DFT results

According to MS-PBEl, As substituting for Se (site 5 of 8) in Pt5Se8Te2 (P3m1) (1 in 24) has a DOS near EF (about ±0.4 eV) of 0.274 states/eV per atom.
According to HSE06, BaLaAl2Ge2 (P-3m1) has a DOS near EF (about ±0.4 eV) of 0.370 states/eV per atom.
According to HSE06, Al-site In (site 1 of 3) in Rh6NiAl5 (Cmmm) (1 in 15) has a DOS near EF (about ±0.4 eV) of 0.140 states/eV per atom, a DOS spin polarization near EF of -10.07 %, a net spin magnetization integrated over the cell of 5.425 μ_B and a largest on-site spin moment of 1.412 μ_B.
According to rVV10, the (110) surface of IrRhGe4 (I41/amd) (6.2 Å film) has a DOS near EF (about ±0.2 eV) of 0.498 states/eV per atom.